Simulation summary

Formula & Space group & System & Method & Remark & Result \\
\hline
H interstitial in an amorphous In-Zn mixed oxide (In:Zn = 2:1 by moles of metal) & - & 168-atom sample no. 3 & DFT-HSE06 & a learned potential made the glass; the activation energy is too high, to judge by measurements; the highest saddle's energy is only estimated & macroscopic migration barrier, highest saddle on the easiest long-range path minus deepest-site energy, q = +1 1.75 eV \\
amorphous HfO2 with 6.7 OH per nm² & - & reaction C4H9S* + H2O → BuSH + OH* at a full inhibitor layer of butanethiol (bound by BuSH + OH* → C4H9S* + H2O; 3.3 per nm²), 1.19 nm² cell & rev-vdW-DF2//r2SCAN+rVV10 & r2SCAN+rVV10 missed its lab check on layers' densities and losses; one patch of a glass that a learned potential made & ΔE_rxn (separated reactants → separated products) 0.25 eV \\
reaction Hf(N(CH3)2)4* → Hf(CH3NCH2)(N(CH3)2)3* + H* on Hf/N-terminated HfN(100) & - & - & optB88-vdW//rev-vdW-DF2 & the same calculation in rev-vdW-DF2 missed its lab check; the program warned about an electronic state; the barrier may be too low, as DFT didn't follow the whole path & reaction barrier measured from the adsorbed reactant 0.42 eV; transition-state energy relative to the gas-phase reactant -3.05 eV \\
180° domain wall on (010) in polar orthorhombic (Pca21) Hf₀.₈₇₅Ti₀.₁₂₅O₂ & - & with the tetragonal pattern kept and the polar layers in register, one random arrangement of 216 sites & LDA on r2SCAN+rVV10 geometries & not checked against measurements & domain wall energy density 356 mJ/m²; mean barrier for the wall to move one step, held flat (with oxygen staying in its cation tetrahedron) 84 mJ/m² \\
reaction RuCp(CO)* → Ru(Cp)* + CO* on Ru(0001) & - & - & rev-vdW-DF2 & this method missed its lab check & reaction barrier measured from the adsorbed reactant 0.25 eV \\
polar Pca2₁ Hf₀.₅Zr₀.₅O₂ containing La on 6.25% of cation sites together with compensating O-site vacancies on 1.56% of O sites & - & (001) film at +3% biaxial strain, one quasi-random Hf15Zr15La2O63 cell & DFT (LDA) & not checked against measurements & calculated energy gap (counting any defect levels) 3.36 eV \\
O-covered Ir(111) (0.25 ML, fcc sites, 2×2) & - & surface Ir atom (bonded to 9 Ir, and to C of the adsorbate; 1.0 Å below the adsorbate-free surface's top heavy atom) beside intact adsorbed Mo(CO)6, coverage 0.98 per nm² & RPBE ΔSCF on r2SCAN+rVV10 geometries & its lab check passed, but had no case like this; partly dissociated, with a bond stretched by over 18%; at best metastable, as a reacted form is lower; a bond of the surface opens & binding energy E_b of the iridium 4f7/2 level with respect to the Fermi energy after calibration to one experimental line 61.14 eV; XPS chemical shift of Ir 4f7/2 from the substrate component 0.33 eV \\
thermal ALD Mo on Mo(110), pulse sequence Mo(C₆H₆)(CO)₃ → O₂ → CH₃OH & - & doses: 10 Pa for 2 s then 100 Pa for 10 s then 100 Pa for 10 s, with 5 s purges & a mean-field microkinetic model on optB88-vdW//rev-vdW-DF2 (worse than guessing on published processes) & this model missed its lab check; the model has no sink for the precursor's carbon, so any that stays limits growth; saturation is unsure, as dense layers rebuild the surface & lowest deposition temperature within the ALD window, scanned from 50 to 400 °C 225 °C \\
NiAs-type IrSb & - & r2SCAN structure & LAK & the lattice has imaginary phonons at 295 K in one or more functionals & average Fermi velocity 9.39 ×10⁵ m/s \\
B_i at the Σ5 (210)[001] STGB of CsCl-type NiAl & - & one solute atom per 0.73 nm² & DFT-PBEsol & not checked against measurements & change in Griffith work of interfacial separation per solute atom (Rice-Wang, negative if embrittling), solute at the energetically preferred site on either fracture surface -0.18 eV \\
O at an interstitial site in amorphous In-Ga-Zn oxide (In:Ga:Zn = 3:1:1 at. ratio) & - & mean over sites & HSE06 (relaxed in HSE06) & a learned potential made the glass; not checked against measurements, and a related check on crystals missed; the RPA puts such levels lower in energy & (0/−2) CTL below the CBM 0.64 eV \\
HiPr-amd adsorbed on Al/Co-terminated CoAl(110) & - & HiPr-amd: N,N'-diisopropylacetamidine & detailed balance with unit sticking on rev-vdW-DF2 & this method missed its lab check on binding energies; the program warned about an electronic state & log10 of the desorption rate constant in s⁻¹ at 200 °C 3.5; log10 of the desorption rate constant in s⁻¹ at 300 °C 6.5; log10 of the desorption rate constant in s⁻¹ at 400 °C 8.6 \\
aluminum & Fm3̄m & cleavage along a (111) plane doped with Be at Al sites, 3.63 Be per nm² or 1 per 4 primitive cells of the plane, neutral cell, cut between atomic planes 2.30 Å apart & RPBE on rescaled r2SCAN geometries & not checked against measurements & Griffith work of fracture after relaxation (both fracture surfaces together) 1.616 J/m² \\
the gas-phase ion-pair formation e⁻ + CFCl3 → CFCl2⁺ + Cl⁻ + e⁻ & - & - & ωB97M-V//ωB97X-D3(BJ) & not checked against measurements & 0 K thermochemical threshold energy 7.75 eV \\
amorphous Al₂O₃ with 7.2 OH/nm² & - & reaction O-H* + Mo(MeCp)(CO)2(NO) → O-Mo(CO)2(NO)* + MeCpH (Mo(MeCp)(CO)2(NO) = dicarbonyl(methylcyclopentadienyl)(nitrosyl)molybdenum) at a full inhibitor layer of acetic acid (bound by AcOH + OH* → C2H3O2* + H2O; 5.4 per nm²), 1.11 nm² cell & rev-vdW-DF2//r2SCAN+rVV10 & not checked against measurements; one patch of a glass that a learned potential made; the reference layer relaxed to a lower form; the slab has a lower form & apparent barrier (transition state vs. separated reactants) 2.57 eV; surface reaction barrier starting from the adsorbed state 3.10 eV; transition-state destabilization by the inhibitor (positive if raised), inhibited minus uninhibited surface at their respective best sites 2.27 eV; energy change of reaction from isolated reactants to adsorbed products 2.00 eV; ΔE_rxn (separated reactants → separated products) 2.26 eV \\
amorphous In-Ga-Zn oxide (In:Ga:Zn = 2:1:2) & - & O atom (neighbours Ga at 1.81 Å (which has 4 O), In at 2.11 Å (5 O), In at 2.16 Å (5 O); 2.63 Å from the defect) at interstitial H (charge -1; as H on metal; nearest metals In at 1.8 Å, In at 2.0 Å, In at 3.0 Å, Ga at 3.0 Å and Zn at 3.2 Å) & LAK ΔSCF on r2SCAN geometries & not checked against measurements; a learned potential made the glass; usually not the lowest form at this charge; without the cell's charged background, about 0.2 eV higher per unit of positive charge & O 1s binding energy relative to the average for oxygen in the defect-free film -0.06 eV \\
Ru on Hf's site in a stack of amorphous HfO2 between Ru(0001) electrodes & - & 2.1 Å from the electrode's outer plane at interface 1, at a site bonded to 5 O + 3 Ru, 10.5×10¹³ per cm² & LAK & one site in one model; includes another atom's leaving its site; another form of the defect shifts it differently; includes a wider rearrangement of the stack; only its sign was checked against measurements & electron injection barrier shift (positive = EWF increase) 0.23 eV \\
Ge(100)(2×1)-Cl, one Cl atop each dimer atom & - & etch step (*Ge)GeCl3 + H(g) → *Ge• + GeHCl3(g) (H• breaking the last Ge-Ge back bond; once the site has reacted with 2 Cl2), 1.28 nm² cell & r2SCAN+rVV10 & not checked against measurements; includes the strain of a crowded layer & reactant adsorption energy before reaction (negative means binding) -0.06 eV; ΔE_rxn (separated reactants → separated products) -2.79 eV; reaction energy to the adsorbed products, referenced to the separated reactants, excluding desorption -3.11 eV; ΔE_des of the gaseous product 0.32 eV \\
wurtzite-type GaN with lutetium substituted on 25% of the cation sites & - & stress-free, one quasi-random Ga36Lu12N48 cell, lowest unconstrained path found for polarization reversal in 48 formula units & r2SCAN+rVV10 & not checked against measurements & polarization reversal barrier 88.6 meV per formula unit \\
In-doped wurtzite AlN with In on 25% of cation sites, filling adjacent (0001) planes one after another & - & stress-free, Al36In12N48 cell & DFT-PBEsol & - & longitudinal sound velocity v_33^D 8.99 km/s \\
O-site N dopant in low-density a-InGaZnO₄ (5.53 g/cc) & - & at an O site originally bonded to Ga at 1.83 Å, Zn at 1.98 Å, In at 2.16 Å, Zn at 2.49 Å, Fermi level at the conduction band minimum, against ½N2 and ½O2 & HSE06 (relaxed in HSE06) & a learned potential made the glass; not checked against measurements, and a related check on crystals missed; one site in one model & formation energy of the defect in the +1 charge state 6.05 eV; formation energy of the defect in the 0 charge state 4.55 eV; formation energy of the defect in the -1 charge state 3.77 eV \\
polar Pca2₁ Hf₀.₅Zr₀.₅O₂ containing B on 6.25% of cation sites together with compensating O-site vacancies on 1.56% of O sites & - & stress-free, one quasi-random Hf15Zr15B2O63 cell & r2SCAN+rVV10 & - & effective number of nearest neighbors of O 3.1; average first-shell bond length of O 2.058 Å \\
amorphous oxide with a metal composition of In:Ga:Zn = 1:4:1 & - & O atom (bonded to 2 In and 1 Ga; 2.97 Å from the defect) at interstitial H (charge +1; as a hydroxyl; nearest metals In at 2.5 Å, In at 2.7 Å, Ga at 3.0 Å, In at 3.2 Å and In at 3.3 Å) & DFT-r2SCAN & not checked against measurements; a learned potential made the glass; without the cell's charged background, about 0.2 eV higher per unit of positive charge; with the core hole its sign may differ & initial-state contribution to the O 1s binding energy shift from the average over O atoms in the defect-free film -0.68 eV; initial-state O 1s core-level binding energy shift relative to the same atom in the defect-free structure -0.02 eV \\
Cu₂O(100) slab with 5.6 bridge-bonded OH per nm² (native Cu oxide model) & - & reaction TiCl4 → TiCl3* + Cl* (with one of the surface's OH pulled off it and onto the Ti, so that the unit has no bond to the surface), 1.43 nm² cell & rev-vdW-DF2//r2SCAN+rVV10 & not checked against measurements; a product has no bond to the surface, and might desorb & energy change of reaction from isolated reactants to adsorbed products -1.46 eV \\